Calculations on CuYbFrS₃ (Cmcm) with DFT-HSE06 yield a largest sphere-integrated Yb moment magnitude of 0.97 Bohr magnetons, a largest sphere-integrated Cu moment magnitude of 0.47 Bohr magnetons and a largest sphere-integrated S moment magnitude of 0.15 Bohr magnetons.
Calculations on hP12-WB2 (P63/mmc) with DFT-r2SCAN (remark: metallic, and in good metals electrons carry most of the heat) yield a κ_el at room temperature from the Wiedemann–Franz relation of 64 W m-1 K-1, a bulk-to-shear modulus ratio of 1.41, a speed of sound (longitudinal) of 7.26 km/s, a transverse elastic wave velocity v_t of 4.39 km/s, an average acoustic velocity of 4.85 km/s, a Debye temp. of 690 K and a theoretical minimum κ_L of 2.0 W m-1 K-1.
With DFT-r2SCAN, we obtain for AgCrY₂C (P4/mmm) a shear modulus of 59.6 GPa, a Young's modulus E of 148 GPa, a Poisson's ratio ν of 0.24, a calculated density of 5.92 g cm⁻³, a B of 93.5 GPa and an A^U of 0.60.
With r²SCAN+rVV10, we obtain for K4CuP2S8 (P-1) a computed minimum direct energy gap of 0.87 eV.
With DFT-r2SCAN, we obtain for IrNi (C2/m) a Ni 3d projected DOS at the Fermi level (states/eV per Ni atom) of 1.11 and an Ir 5d projected DOS at the Fermi level (states/eV per Ir atom) of 0.97.
With DFT-r2SCAN, we obtain for ZnIrTi (Cmcm) a mean imaginary dielectric constant ε₂ due to interband transitions at wavelengths of 800 to 2500 nm of 22.
Calculations on Zn₂AuIr (P4/mmm) with DFT-r2SCAN yield a CIELAB lightness of 82, a colour parameter a* of -1, a CIELAB b* of 11 and a C* of 11.
Calculations on NiLuO₃ perovskite (P2₁/c) with r²SCAN+U yield a C44 of 115 GPa, a C55 of 80.5 GPa, a C66 of 103 GPa, a C15 of -0.8 GPa, a C25 of -4.2 GPa and a C35 of 7.8 GPa.
Calculations on NpRb₂F₇ (C2/c) with r²SCAN+U yield a width of the fully spin-polarized energy window below the VBM of 0.90 eV and an opposite-spin conduction band edge above the CBM of 1.06 eV.
With DFT-r2SCAN, we obtain for CmIr2 (Fd-3m) a CIELAB lightness of 85, a colour parameter a* of 1, a CIELAB b* of 3 and a C* of 3.
Calculations on Ni₃NbCa₂As₄ (P4̄m2) with DFT-r2SCAN yield a Ca 3d projected DOS at the Fermi level (states/eV per Ca atom) of 0.23, a Nb 4d projected DOS at the Fermi level (states/eV per Nb atom) of 1.77, a Ni 3d projected DOS at the Fermi level (states/eV per Ni atom) of 0.47, an As 4s projected DOS at the Fermi level (states/eV per As atom) of 0.033 and an As 4p projected DOS at the Fermi level (states/eV per As atom) of 0.22.
With r²SCAN+U, we obtain for MgNiGe2O6 (C2/c) a bulk-to-shear modulus ratio of 2.33, a speed of sound (longitudinal) of 6.45 km/s, a transverse elastic wave velocity v_t of 3.37 km/s, an average acoustic velocity of 3.77 km/s, a Debye temp. of 494 K and a theoretical minimum κ_L of 1.4 W m-1 K-1.
With r²SCAN shifted to the HSE06 gap, we obtain for TiCs₃F₈ (Cmcm) an index of refraction for a-polarized light (589 nm) of 1.48, a refractive index at 589 nm for light polarized along b of 1.59 and a refractive index along the c axis at 589 nm of 1.49.
Calculations on ordered Ga₀.₇₅Al₀.₂₅N (Cm) with r²SCAN shifted to the HSE06 gap yield a direct absorption edge (α = 1 μm⁻¹) of 3.76 eV, a computed energy difference ΔE (absorption onset minus band gap) of 0.03 eV, a direct absorption edge (α = 10 μm⁻¹) of 4.67 eV, a 589 nm absorption coefficient due to k-conserving transitions of 0.00 per μm and an ideal solar cell efficiency for a 0.5 μm thick absorber with direct absorption only of 0.4 %.
With DFT-r2SCAN, we obtain for SnPt₄La₂Ge₃ (P4̄m2) an unscreened plasma frequency of 4.52 eV, a root-mean-square Fermi velocity of 5.06 ×10⁵ m/s, a λ × ρ_0 of 13.2 ×10⁻¹⁶ Ω m², a minimum plasma energy ħω_p of 2.90 eV, an ω_p,max of 5.14 eV and a figure of merit ρλ along the optimal transport axis of 10.4 ×10⁻¹⁶ Ω m².
With DFT-r2SCAN, we obtain for Al₂Ta (Cmcm) a D(E_F) of 0.28 per eV per atom.
Calculations on Bi₂NbZr₆ (P6̄2m) with DFT-r2SCAN yield a Zr 4d projected DOS at the Fermi level (states/eV per Zr atom) of 0.90, a Nb 4d projected DOS at the Fermi level (states/eV per Nb atom) of 0.67, a Bi 6s projected DOS at the Fermi level (states/eV per Bi atom) of 0.006 and a Bi 6p projected DOS at the Fermi level (states/eV per Bi atom) of 0.11.
Calculations on Ir₉CoV₂ (P4/mmm) with DFT-r2SCAN yield a vanadium 3d occupation number per atom of 3.8, a vanadium 3d band centre (filled states only, Fermi level at zero) of -2.69 eV, a cobalt 3d occupation number per atom of 7.6, a cobalt 3d band centre (filled states only, Fermi level at zero) of -2.97 eV, an iridium 5d occupation number per atom of 7.9 and an iridium 5d band centre (filled states only, Fermi level at zero) of -3.71 eV.
With GW (G₀W₀@r²SCAN), we obtain for RuAg₃Ca₂O₆ (C2/m) a computed minimum direct energy gap of 1.62 eV, a VBM quasiparticle weight Z of 0.70 and a QP renormalization factor Z_CBM of 0.69.
Calculations on YbRb₂Br₄ (I4/mmm) with r²SCAN+rVV10 yield a rubidium electric field gradient (V_zz) of -1.83 ×10²¹ V/m², a η_Q(Rb) of 0.00, a Rb NQCC (absolute value) of 5.92 MHz and a frequency of the uppermost Rb NQR line of 2.96 MHz.
With r²SCAN+rVV10 shifted to the HSE06 gap, we obtain for CuKP₂Se₅ (P2₁/c) a zero-frequency electronic refractive index of 2.56, a clamped-ion dielectric permittivity ε(∞) of 6.57, an index of refraction at 589 nm of 2.82, a static electronic birefringence of 0.159, an optical birefringence at 589 nm of 0.262 and a direct absorption edge (α = 1 μm⁻¹) of 2.37 eV.
With r²SCAN+U, we obtain for pyrochlore Ni₂Hg₂SF₆ a mean Ni spin moment together with the spin it induces in its surroundings of 2 Bohr magnetons.
Calculations on CuMn₂P₃O₁₂ (P1̄) with r²SCAN+U yield a C24 of 19.5 GPa, a C25 of -12.5 GPa, a C26 of 13.7 GPa, a C34 of 14.6 GPa, a C35 of 6.0 GPa and a C36 of 1.4 GPa.
Calculations on AlZnAg₂S₄ (I4̄) with DFT-r2SCAN yield a real permittivity ε′ at 633 nm of 3.2 and an imaginary part of the dielectric function at 633 nm of 1.2.
Calculations on InK₃Cl₆ (P2₁/c) with r²SCAN+rVV10 yield a CBM effective mass of 0.85 m_e.
With r²SCAN+rVV10, we obtain for BiBa₆Po₂I₃ (C2/m) a Bader volume averaged over Ba sites of 31.5 Å^3, a Bader volume averaged over Bi sites of 60.9 Å^3, a Bader volume averaged over Po sites of 58.7 Å^3 and a Bader volume averaged over I sites of 54.3 Å^3.
Calculations on Zr2TiTe6 (C2/m) with r²SCAN+rVV10 yield a mean imaginary dielectric constant ε₂ due to interband transitions at wavelengths of 800 to 2500 nm of 18.
With DFT-r2SCAN, we obtain for RuNdSi₂ (P2₁/m) an unscreened plasma frequency of 3.66 eV, a root-mean-square Fermi velocity of 4.79 ×10⁵ m/s, a λ × ρ_0 of 20.4 ×10⁻¹⁶ Ω m², a minimum plasma energy ħω_p of 2.97 eV, an ω_p,max of 4.03 eV and a figure of merit ρλ along the optimal transport axis of 16.6 ×10⁻¹⁶ Ω m².
Calculations on BiPd₈Mg₂ (C2/m) with DFT-r2SCAN yield an unscreened plasma frequency of 3.91 eV, a root-mean-square Fermi velocity of 5.18 ×10⁵ m/s, a λ × ρ_0 of 18.0 ×10⁻¹⁶ Ω m², a minimum plasma energy ħω_p of 3.19 eV, an ω_p,max of 4.63 eV and a figure of merit ρλ along the optimal transport axis of 13.1 ×10⁻¹⁶ Ω m².
Calculations on Lu2SnAt2 (R-3m) with r²SCAN+rVV10 yield an E_form of -1.0 eV per atom.
With r²SCAN+U, we obtain for VScZnO₄ (C2/m) a mean V spin moment together with the spin it induces in its surroundings of 2 Bohr magnetons.
Calculations on Nb₃Sr₂KO₉ (P3̄m1) with DFT-r2SCAN yield a Bader volume averaged over K sites of 15.9 Å^3, a Bader volume averaged over Sr sites of 16.4 Å^3, a Bader volume averaged over Nb sites of 9.5 Å^3 and a Bader volume averaged over O sites of 13.1 Å^3.